Crystal	Symmetry	Functional	Calculated band gap [eV]
Ba2Pd4As3P	P-4m2	HSE	0.00